First-principles data

HSE06 gives trigonal Hg₃RbK₂Bi₂ (P3m1) a density of electronic states g(E) within roughly 0.2 eV on either side of the Fermi level of 0.257 states/eV per atom.
r2SCAN gives Ti6IrCo (I4/mmm) a density of electronic states g(E) within roughly 0.2 eV on either side of the Fermi level of 1.042 states/eV per atom, a degree of spin polarisation around EF of -0.22 % and a maximum spin magnetic moment on a single atom of 1.371 μ_B.
LDA (VWN) predicts that rhombohedral PtNi₂In₄ (R3̄m) has a density of electronic states g(E) within roughly 0.2 eV on either side of the Fermi level of 0.553 states/eV per atom.
rSCAN predicts that tetragonal CoGaGe (P4/nmm) ((001)-plane biaxial strain: -1.2%) has a density of electronic states g(E) within roughly 0.2 eV on either side of the Fermi level of 0.311 states/eV per atom, a degree of spin polarisation around EF of 21.79 % and a maximum spin magnetic moment on a single atom of 0.650 μ_B.
SCAN predicts that TaGeSb (P4/nmm) has a density of electronic states g(E) within roughly 0.2 eV on either side of the Fermi level of 0.284 states/eV per atom.
LDA predicts that SrNi2Ga2 (I4/mmm) has a density of electronic states g(E) within roughly 0.2 eV on either side of the Fermi level of 0.709 states/eV per atom.
rVV10 predicts that monoclinic TaPtS₄ (P2/m) (under 1 GPa) has a density of electronic states g(E) within roughly 0.2 eV on either side of the Fermi level of 0.577 states/eV per atom.
PBEsol gives tetragonal TaCo₈ (I4/mmm) a density of electronic states g(E) within roughly 0.2 eV on either side of the Fermi level of 1.164 states/eV per atom, a degree of spin polarisation around EF of -59.77 % and a maximum spin magnetic moment on a single atom of 1.321 μ_B.
HSE12s gives hexagonal Zr₂S (P6₃/mmc) (under 7.5 GPa) a density of electronic states g(E) within roughly 0.2 eV on either side of the Fermi level of 0.314 states/eV per atom.
rev-vdW-DF2 predicts that tetragonal LuInSn₂ (P4/nmm) has a density of electronic states g(E) within roughly 0.2 eV on either side of the Fermi level of 0.440 states/eV per atom.
r2SCAN gives Ti6ZnGa (Pm-3) (+4.5% biaxial strain in the (001) plane, other dimensions held) a density of electronic states g(E) within roughly 0.2 eV on either side of the Fermi level of 0.957 states/eV per atom, a strain energy per atom of 51.72 meV atom⁻¹ and a mean in-plane normal stress in the tension-positive convention of 10.82 GPa.
LDA gives tetragonal Cu₃CS₄ (I4̄2m) (-1% uniaxial deformation along [001]) (remark: doubtful: the average over energy may be far from the value at the Fermi level itself, and can even change the other way) a density of electronic states g(E) within roughly 0.2 eV on either side of the Fermi level of 0.632 states/eV per atom.
HISS+SOC predicts that LaNiAs2 (P4/nmm) (+1% biaxial strain in the (001) plane) has a density of electronic states g(E) within roughly 0.2 eV on either side of the Fermi level of 0.348 states/eV per atom, a strain energy per atom of 2.208 meV atom⁻¹ and a mean in-plane normal stress in the tension-positive convention of 1.640 GPa.
MS-PBEl predicts that monoclinic Ca₃TaO₆ (C2/m) ((100) plane strained biaxially by +4.5%, remaining dimensions unchanged) has a density of electronic states g(E) within roughly 0.2 eV on either side of the Fermi level of 0.862 states/eV per atom.
PBEsol gives tetragonal MgSc₂Ir (P4/mmm) ((110)-plane biaxial strain: +1%) a density of electronic states g(E) within roughly 0.2 eV on either side of the Fermi level of 0.616 states/eV per atom, a ⟨vF⟩ of 3.957 10⁵ m/s, a strain energy per atom of 1.245 meV atom⁻¹ and a mean in-plane normal stress in the tension-positive convention of 1.096 GPa.
PBEsol gives tetragonal Ti₂CoCu (P4/mmm) (keeping the Ti₂CoAu lattice) (remark: doubtful: it relaxed to a cell whose proportions differ from the given one's by over 8%) a density of electronic states g(E) within roughly 0.2 eV on either side of the Fermi level of 1.345 states/eV per atom, a ⟨vF⟩ of 2.231 10⁵ m/s, a degree of spin polarisation around EF of 20.92 % and a maximum spin magnetic moment on a single atom of 0.528 μ_B.
LDA predicts that orthorhombic CoFe₅ (Amm2) (+2.4% uniaxial deformation along [100]) has a density of electronic states g(E) within roughly 0.2 eV on either side of the Fermi level of 1.359 states/eV per atom, a degree of spin polarisation around EF of 1.41 % and a maximum spin magnetic moment on a single atom of 0.225 μ_B.
r2SCAN gives monoclinic AuGa (P2₁/m) a density of electronic states g(E) within roughly 0.2 eV on either side of the Fermi level of 0.255 states/eV per atom.
r2SCAN gives orthorhombic TiV₂CrN₄ (Cmmm) a density of electronic states g(E) within roughly 0.2 eV on either side of the Fermi level of 0.612 states/eV per atom, a degree of spin polarisation around EF of 45.34 % and a maximum spin magnetic moment on a single atom of 2.734 μ_B.
LDA predicts that tetragonal ZrPt₅Ag₂ (I4/mmm) (keeping the ZrPt₅Cu₂ lattice) has a density of electronic states g(E) within roughly 0.2 eV on either side of the Fermi level of 0.504 states/eV per atom.
rMS-RPBEl predicts that Tl2PBi (I-42d) has a density of electronic states g(E) within roughly 0.2 eV on either side of the Fermi level of 0.118 states/eV per atom.
PBEsol gives ThSi2-type yttrium disilicide ((001)-plane biaxial strain: +1.2%) a density of electronic states g(E) within roughly 0.2 eV on either side of the Fermi level of 0.441 states/eV per atom, a strain energy per atom of 1.180 meV atom⁻¹ and a mean in-plane normal stress in the tension-positive convention of 1.067 GPa.
WC predicts that hexagonal NiWSb₂ (P6₃/mmc) has a density of electronic states g(E) within roughly 0.2 eV on either side of the Fermi level of 0.434 states/eV per atom.
r2SCAN predicts that RhPdO2 (R-3m) (-2.4% uniaxial strain along [0001], other dimensions held) has a density of electronic states g(E) within roughly 0.2 eV on either side of the Fermi level of 0.136 states/eV per atom, a strain energy per atom of 10.78 meV atom⁻¹ and an axial stress under uniaxial loading (tensile positive) of -11.88 GPa.